formula & system & method & remark & result \\
\hline
a-HfO2 (6.7 OH/nm²) & reaction MoO2Cl2 → MoO2Cl* + Cl* at a full inhibitor layer of butylphosphonic acid (bound by BuPO3H2 + OH* → PC4H10O3* + H2O; 3.3 per nm²), lateral cell area 1.19 nm², under 10 Pa of gas & transition-state theory on optB88-vdW//r²SCAN+rVV10 & not checked against measurements; an unconfirmed saddle; one patch of a glass that a learned potential made; with estimated vibrations & log10 of the rate constant of the reaction from the adsorbed state in s⁻¹ (400 °C) 7.3 \\
amorphous Si3N4 with 4.3 NH2 and 4.3 NH per nm² & reaction N-H* + Hf(NMe2)4 → N-Hf(NMe2)3* + HNMe2 (Hf(NMe2)4 = tetrakis(dimethylamido)hafnium) at a full inhibitor layer of pivalic acid (bound by tBuCOOH + NH2* → C5H9O2* + NH3; 3.4 per nm²), 1.16 nm² cell, gas at 10 Pa & transition-state theory on HSE06-D3(BJ)//r²SCAN+rVV10 & not checked against measurements; from a constrained structure, not a true saddle; its edge-sharing tetrahedra may be unusually reactive; one patch of a glass that a learned potential made; the slab has a lower form; with estimated vibrations & log10 of the rate constant of the reaction from the adsorbed state in s⁻¹ (250 °C) -82.8 \\
clean W(110) & reaction HfCp(NMe2)3 → Hf(C5H5)(NMe2)2* + NMe2* (HfCp(NMe2)3 = (cyclopentadienyl)tris(dimethylamido)hafnium) at a full inhibitor layer of benzotriazole (bound by benzotriazole → C6H5N3*; 2.0 per nm²), lateral cell area 1.48 nm², under 10 Pa of gas & transition-state theory on rev-vdW-DF2//r²SCAN+rVV10 & not checked against measurements; an unconfirmed saddle; with estimated vibrations & log10 of the rate constant of the reaction from the adsorbed state in s⁻¹ (250 °C) -15.9 \\
clean Ru(0001) & reaction [C4H9S]* + Hf(OiPr)4 → OiPr* + [C4H9S]Hf(OiPr)3 (Hf(OiPr)4 = tetraisopropoxohafnium) at a full inhibitor layer of butanethiol (bound by BuSH → C4H9S* + ½ H2; 5.7 per nm²), lateral cell area 1.57 nm², under 10 Pa of gas & transition-state theory on rev-vdW-DF2//r²SCAN+rVV10 & not checked against measurements; a structure isn't fully relaxed; a surface atom is drawn up, over an unknown barrier; an inhibitor lifts off the surface, over an unknown barrier; from a constrained structure, not a true saddle; with estimated vibrations & log10 of the rate constant of the reaction from the adsorbed state in s⁻¹ (250 °C) -56.3 \\
bare Mo(110) & reaction [C5H13O2Si]* + Mo(NtBu)2(NMe2)2 → NMe2* + [C5H13O2Si]Mo(NtBu)2(NMe2)* (Mo(NtBu)2(NMe2)2 = bis(tert-butylimido)bis(dimethylamido)molybdenum) at a full inhibitor layer of trimethoxy(propyl)silane (bound by Si(nPr)(OMe)3 → SiC5H13O2* + CH2O* + ½ H2; 2.0 per nm²), 1.54 nm² cell, gas at 10 Pa & transition-state theory on rev-vdW-DF2//r²SCAN+rVV10 & not checked against measurements; from a constrained structure, not a true saddle; with estimated vibrations & log10 of the rate constant of the reaction from the adsorbed state in s⁻¹ (250 °C) -19.6 \\
amorphous Al2O3 with 7.2 OH per nm² & reaction SiMe2(nBu)(NMe2) → SiMe2(nBu)* + NMe2* (SiMe2(nBu)(NMe2) = butyl(dimethylamino)dimethylsilane), 2.22 nm² cell, gas at 10 Pa & transition-state theory on optB88-vdW//r²SCAN+rVV10 & r2SCAN+rVV10 missed its lab check on sticking probabilities; one patch of a glass that a learned potential made; the slab has a lower form; with estimated vibrations & log10 of the rate constant of the reaction from the adsorbed state in s⁻¹ (250 °C) -2.7 \\
amorphous TiO2 with 4.1 OH per nm² & reaction Ti(NMe2)4 → Ti(NMe2)3* + NMe2* (Ti(NMe2)4 = tetrakis(dimethylamido)titanium), 1.46 nm² cell, gas at 10 Pa & transition-state theory on optB88-vdW//r²SCAN+rVV10 & r2SCAN+rVV10 missed its lab check on sticking probabilities; a higher saddle may lie on the way; one patch of a glass that a learned potential made; with estimated vibrations & log10 of the rate constant of the reaction from the adsorbed state in s⁻¹ (250 °C) 11.9 \\
amorphous MoO3 with 4.1 OH/nm² (model of the native oxide on Mo) & reaction [C2H5O]* + MoCl5 → Cl* + [C2H5O]MoCl4 at a full inhibitor layer of ethanol (bound by EtOH + OH* → C2H5O* + H2O; 3.4 per nm²), less one molecule per cell,, lateral cell area 1.46 nm², under 10 Pa of gas & transition-state theory on rev-vdW-DF2//r²SCAN+rVV10 & not checked against measurements; one patch of a glass that a learned potential made; with estimated vibrations & log10 of the rate constant of the reaction from the adsorbed state in s⁻¹ (400 °C) 6.7 \\
hydroxylated ZrO2(-111) in the monoclinic phase, with 4.5 bridging OH/nm² & reaction O-[C3H9Si]* + Ru(EtCp)2 → O-Ru(EtCp)* + [C3H9Si]EtCp (Ru(EtCp)2 = bis(ethylcyclopentadienyl)ruthenium) at a full inhibitor layer of (dimethylamino)trimethylsilane (bound by SiMe3(NMe2) + H* → SiC3H9* + C2H7N; 3.0 per nm²), lateral cell area 1.33 nm², under 10 Pa of gas & transition-state theory on ωB97M-V//r²SCAN+rVV10 & not checked against measurements; from a constrained structure, not a true saddle; with estimated vibrations & log10 of the rate constant of the reaction from the adsorbed state in s⁻¹ (250 °C) -52.5 \\
bare Cu(111) & reaction Hf(NMe2)4 → Hf(NMe2)3* + NMe2* (Hf(NMe2)4 = tetrakis(dimethylamido)hafnium) at a full inhibitor layer of acetylacetone (enol) (bound by Hacac → C5H7O2* + ½ H2; 2.7 per nm²), less one molecule per cell,, 1.48 nm² cell, gas at 10 Pa & transition-state theory on optB88-vdW//r²SCAN+rVV10 & not checked against measurements; the inhibitors move aside, over an unknown barrier; with estimated vibrations & log10 of the rate constant of the reaction from the adsorbed state in s⁻¹ (250 °C) 1.4 \\
methylated a-SiO2 slab modeling SiOCH, bearing 2.8 Si-CH3 groups and 1.4 OH groups per nm² & reaction SiMe3(NHSiMe3) → hmds* + H* (by N-H scission, opening one of the surface's Si-O bonds; SiMe3(NHSiMe3) = hexamethyldisilazane), lateral cell area 1.45 nm², under 10 Pa of gas & transition-state theory on optB88-vdW//r²SCAN+rVV10 & r2SCAN+rVV10 missed its lab check on sticking probabilities; a higher saddle may lie on the way; one patch of a glass that a learned potential made; the saddle may be that of another motion; the slab may have a lower form; with estimated vibrations & log10 of the rate constant of the reaction from the adsorbed state in s⁻¹ (250 °C) -8.6 \\
bare C54-TiSi2(001) slab & reaction Ru(tmm)(CO)3 → Ru(tmm)(CO)2* + CO* (Ru(tmm)(CO)3 = tricarbonyl(trimethylenemethane)ruthenium) at a full inhibitor layer of acetylacetone (enol) (bound by Hacac → C5H7O2* + H*; 2.6 per nm²), lateral cell area 1.57 nm², under 10 Pa of gas & transition-state theory on rev-vdW-DF2//r²SCAN+rVV10 & not checked against measurements; a higher saddle may lie on the way; from a constrained structure, not a true saddle; the inhibitors move aside, over an unknown barrier; the slab has a lower form; with estimated vibrations & log10 of the rate constant of the reaction from the adsorbed state in s⁻¹ (250 °C) -11.8 \\
Si0.5Ge0.5(100)-(2×1), with one H on each dimer atom & reaction SiH4 → SiH3* + H* (opening one of the surface's Si-Ge bonds), 1.22 nm² cell, gas at 10 Pa & transition-state theory on ωB97M-V//r²SCAN+rVV10 & r2SCAN+rVV10 missed its lab check on sticking probabilities; one random arrangement of the alloy; with estimated vibrations & log10 of the rate constant of the reaction from the adsorbed state in s⁻¹ (250 °C) -8.8 \\
a-Si2N2O with NH2, OH and NH surface densities of 1.7, 3.4 and 3.4 nm⁻² & reaction O-H* + HfCl4 → O-HfCl3* + HCl at a full inhibitor layer of (dimethylamino)trimethylsilane (bound by SiMe3(NMe2) + H* → SiC3H9* + C2H7N; 2.5 per nm²), lateral cell area 1.18 nm², under 10 Pa of gas & transition-state theory on rev-vdW-DF2//r²SCAN+rVV10 & not checked against measurements; from a constrained structure, not a true saddle; its edge-sharing tetrahedra may be unusually reactive; one patch of a glass that a learned potential made; the slab has a lower form; with estimated vibrations & log10 of the rate constant of the reaction from the adsorbed state in s⁻¹ (250 °C) -8.0 \\
a-Ta2O5 (4.7 OH/nm²) & reaction [C6H5N]H* + Ru(EtCp)2 → [C6H5N]Ru(EtCp)* + EtCpH (Ru(EtCp)2 = bis(ethylcyclopentadienyl)ruthenium) at a full inhibitor layer of aniline (bound by aniline + OH* → C6H6N* + H2O; 3.9 per nm²), less one molecule per cell,, lateral cell area 1.27 nm², under 10 Pa of gas & transition-state theory on HSE06-D3(BJ)//r²SCAN+rVV10 & not checked against measurements; crowded by its periodic images; one patch of a glass that a learned potential made; the slab has a lower form; with estimated vibrations & log10 of the rate constant of the reaction from the adsorbed state in s⁻¹ (250 °C) -16.4 \\
Cu2O(100) with 5.6 bridging OH/nm² (model of native copper oxide) & reaction O-[C4H12NSi]* + MoCl5 → O-MoCl4* + [C4H12NSi]Cl at a full inhibitor layer of bis(dimethylamino)dimethylsilane (bound by SiMe2(NMe2)2 + H* → SiC4H12N* + C2H7N; 1.4 per nm²), less one molecule per cell,, lateral cell area 1.43 nm², under 10 Pa of gas & transition-state theory on HSE06-D3(BJ)//r²SCAN+rVV10 & not checked against measurements; its electronic state is in doubt; with estimated vibrations & log10 of the rate constant of the reaction from the adsorbed state in s⁻¹ (400 °C) -10.5 \\